Simulation summary

Q: What does r2SCAN ΔSCF give for an O atom (neighbours Ga at 1.90 Å (which has 5 O), In at 2.12 Å (5 O), In at 2.17 Å (5 O), In at 2.35 Å (5 O); 3.16 Å from the defect) at an O vacancy (charge +2; the missing O was bonded to 2 In and 2 Zn; nearest metals In at 2.0 Å, Zn at 2.4 Å, In at 2.7 Å, Zn at 2.8 Å and In at 3.4 Å) in amorphous In-Ga-Zn oxide (In:Ga:Zn = 4:1:1) (remark: not checked against measurements; a learned potential made the glass; includes a lasting rearrangement of the glass; without the cell's charged background, about 0.2 eV higher per unit of positive charge)?
A: The core-level O 1s binding-energy shift (relative to its element's mean in the defect-free film) is 0.65 eV.

Task: estimate the HSE06 ΔSCF on r2SCAN geometries result for a vanadium substitutional on indium in c-In2O3 (charge +2, on the In site with 6 O at 2.13 to 2.23 Å, atom: O with 1 V at 1.80 Å and 3 In at 2.36 to 2.38 Å, 1.8 Å from the defect) (remark: such values missed their lab check).
Answer: core-level O 1s binding-energy shift (relative to the perfect crystal) 1.18 eV

Q: What does LAK ΔSCF on r2SCAN geometries give for an O atom (neighbours In at 2.16 Å (which has 4 O), Zn at 2.16 Å (5 O), In at 2.17 Å (5 O), In at 2.37 Å (6 O); 2.69 Å from the defect) at an O vacancy holding one H (charge +1; as H on metal; the missing O was bonded to 3 In and 1 Zn; nearest metals Zn at 1.9 Å, In at 2.0 Å, In at 2.4 Å, In at 2.4 Å and Ga at 3.5 Å) in amorphous InGaZnO4 (a-InGaZnO4) (remark: not checked against measurements; a learned potential made the glass; without the cell's charged background, about 0.2 eV higher per unit of positive charge)?
A: The core-level O 1s binding-energy shift (relative to its element's mean in the defect-free film) is 0.18 eV.

Q: What does LAK ΔSCF on r2SCAN geometries give for an O atom (neighbours Ga at 1.80 Å (which has 4 O), Zn at 1.88 Å (4 O), Zn at 1.93 Å (5 O)) in amorphous Ga-Zn oxide (Ga:Zn = 1:2) (defect-free, quenched sample 2) (remark: not checked against measurements; a learned potential made the glass)?
A: The core-level O 1s binding-energy shift (relative to its element's mean in the defect-free film) is -0.46 eV.

Task: estimate the PBEsol ΔSCF on r2SCAN geometries result for F on O's site next to Hf on Si's site in alpha-quartz SiO2 in P3221 (charge +1, atom: O with 1 Si at 1.62 Å and 1 Hf at 1.89 Å, 1.9 Å from the defect) (remark: such values missed their lab check).
Answer: core-level O 1s binding-energy shift (relative to the perfect crystal) 0.00 eV

Task: estimate the r2SCAN ΔSCF result for an O atom (neighbours Ga at 1.83 Å (which has 4 O), Zn at 1.95 Å (4 O), Ga at 1.96 Å (3 O); 2.96 Å from the defect) at an O vacancy holding one H (charge -1; as H on metal; the missing O was bonded to 1 In and 2 Ga; nearest metals Ga at 1.5 Å, In at 1.6 Å, Ga at 2.3 Å, Ga at 3.3 Å and Zn at 3.6 Å) in amorphous mixed oxide of indium, gallium and zinc in the atomic proportions 1:4:1 (remark: not checked against measurements; a learned potential made the glass; metals trap two of the electrons, and in HSE06 such forms are almost never as stable as charge +1; without the cell's charged background, about 0.2 eV higher per unit of positive charge).
Answer: core-level O 1s binding-energy shift (relative to its element's mean in the defect-free film) 0.26 eV

Q: What does r2SCAN ΔSCF on r2SCAN+rVV10 geometries give for an O atom (bonded to H and C, and to Rh of the surface) of intact adsorbed EtOH on bare Rh(111) (coverage 1.01 per nm²) (remark: not checked against measurements)?
A: The core-level O 1s binding-energy shift (relative to O bonded to H and C in gaseous EtOH, after adding the adsorbate-free surface's work function) is -0.88 eV, the initial-state part of the O 1s shift (relative to O bonded to H and C in gaseous EtOH, after adding the adsorbate-free surface's work function) is 2.44 eV and the final-state (screening) part of the O 1s shift (relative to O bonded to H and C in gaseous EtOH, after adding the adsorbate-free surface's work function) is -3.32 eV.

Q: What does r2SCAN ΔSCF on HSE06 geometries give for an O atom (bonded to 1 Zn at 1.89 Å, 1 Mg at 1.98 Å and 1 In at 2.05 Å; bonded to the added Mg; 2.1 Å into the amorphous InGaZnO4 from the interface) at Mg on Ga's site with added H (charge 0; 4.3 Å into the amorphous InGaZnO4 from the interface) in a stack of amorphous SiO2 on an amorphous InGaZnO4 substrate (structural model 2) (remark: atoms' shifts narrowly missed their lab check; one small model of the interface)?
A: The core-level O 1s binding-energy shift (relative to the mean line inside the amorphous InGaZnO4 without the defect) is -0.77 eV.

Q: What does HSE06 ΔSCF on r2SCAN geometries give for a hafnium substitutional on zirconium in monoclinic ZrO2 in P21/c (charge 0, atom: O with 2 Zr at 2.05 to 2.16 Å and 1 Hf at 2.06 Å, 2.1 Å from the defect) (remark: such values missed their lab check)?
A: The core-level O 1s binding-energy shift (relative to the same site in the perfect crystal) is 0.01 eV and the core-level O 1s binding-energy shift (relative to the mean over O's sites in the perfect crystal) is -0.24 eV.

Q: What does r2SCAN ΔSCF give for a zirconium substitutional on lanthanum in A-type La2O3 (charge +1, atom: O with 1 Zr at 2.06 Å, 3 La at 2.41 to 2.44 Å and 1 O at 2.63 Å, 2.1 Å from the defect) (remark: such values missed their lab check)?
A: The core-level O 1s binding-energy shift (relative to the same site in the perfect crystal) is 0.50 eV, the core-level O 1s binding-energy shift (relative to the mean over O's sites in the perfect crystal) is 0.63 eV, the initial-state part of the O 1s shift (relative to the same site in the perfect crystal) is 0.42 eV and the final-state (screening) part of the O 1s shift (relative to the same site in the perfect crystal) is 0.08 eV.

Q: What does PBEsol ΔSCF on HSE06 geometries give for an O atom (bonded to 3 Al at 1.76 to 1.88 Å; 4.9 Å into the amorphous Al2O3 from the interface) in a stack of orthorhombic Hf0.5Zr0.5O2(100) on amorphous Al2O3 (remark: atoms' shifts narrowly missed their lab check; one small model of the interface; the alloy is an ordered stand-in; includes this model's interface dipole)?
A: The core-level O 1s binding-energy shift (relative to the mean line inside the orthorhombic Hf0.5Zr0.5O2) is 0.35 eV, the initial-state part of the O 1s shift (relative to the mean line inside the orthorhombic Hf0.5Zr0.5O2) is -0.81 eV and the final-state (screening) part of the O 1s shift (relative to the mean line inside the orthorhombic Hf0.5Zr0.5O2) is 1.16 eV.

Q: What does r2SCAN ΔSCF on r2SCAN+rVV10 geometries give for an O atom (bonded to H and C, and to 2 Ta of the surface) of intact adsorbed MeOH on clean (110) surface of tantalum (adsorbed at an areal density of 0.81/nm²) (remark: not checked against measurements; at best metastable, as a reacted form is lower)?
A: The core-level O 1s binding-energy shift (relative to O bonded to H and C in gaseous MeOH, after adding the adsorbate-free surface's work function) is -0.40 eV, the initial-state part of the O 1s shift (relative to O bonded to H and C in gaseous MeOH, after adding the adsorbate-free surface's work function) is 3.65 eV and the final-state (screening) part of the O 1s shift (relative to O bonded to H and C in gaseous MeOH, after adding the adsorbate-free surface's work function) is -4.05 eV.

Task: estimate the PBEsol ΔSCF on HSE06 geometries result for an O atom (bonded to 2 Al at 1.80 to 1.81 Å and 1 Ga at 2.05 Å; 1.5 Å from the defect's centre; 0.8 Å into the amorphous Al2O3 from the interface at the Ga face (0001) of GaN) at an O vacancy (charge +2; 0.8 Å into the amorphous Al2O3 from the interface at the Ga face (0001) of GaN) in a stack of GaN(0001) with an overlayer of Al2O3 (remark: atoms' shifts narrowly missed their lab check; one small model of the interface; the glass has partly ordered; includes a wider rearrangement of the stack).
Answer: core-level O 1s binding-energy shift (relative to the same atom without the defect) 1.59 eV, initial-state part of the O 1s shift (relative to the same atom without the defect) 1.81 eV and final-state (screening) part of the O 1s shift (relative to the same atom without the defect) -0.22 eV

Task: estimate the r2SCAN ΔSCF on HSE06 geometries result for an O atom (bonded to 2 Si at 1.63 Å with an angle of 135°; 4.0 Å from the defect's centre; 4.5 Å into the amorphous SiO2 from the interface) at interstitial H (charge +1; 6.7 Å into the amorphous SiO2 from the interface) in a stack of m-HfO2(001) on a-SiO2 (remark: atoms' shifts narrowly missed their lab check; one small model of the interface; includes this model's interface dipole).
Answer: core-level O 1s binding-energy shift (relative to the mean line inside the monoclinic HfO2 without the defect) 2.77 eV

Q: What does HSE06 ΔSCF on r2SCAN geometries give for Ti on Hf's site next to interstitial O in monoclinic HfO2 in P21/c (charge +2, atom: O with 2 O at 1.46 to 1.49 Å, 1 Ti at 2.20 Å and 1 Hf at 2.70 Å, part of the defect) (remark: such values missed their lab check)?
A: The core-level O 1s binding-energy shift (relative to the mean over O's sites in the perfect crystal) is 5.88 eV.

Q: What does LAK ΔSCF on r2SCAN geometries give for an O atom (neighbours Zn at 1.89 Å (which has 4 O), Zn at 1.89 Å (4 O), In at 2.03 Å (5 O); 2.69 Å from the defect) at an O vacancy holding one H (charge +1; as H on metal; the missing O was bonded to 1 In and 3 Zn; nearest metals Zn at 1.6 Å, Zn at 2.3 Å, In at 2.3 Å, Zn at 2.9 Å and Zn at 3.6 Å) in a-InZnO (In:Zn = 1:2) (remark: not checked against measurements; a learned potential made the glass; includes a lasting rearrangement of the glass; without the cell's charged background, about 0.2 eV higher per unit of positive charge)?
A: The core-level O 1s binding-energy shift (relative to its element's mean in the defect-free film) is -0.16 eV.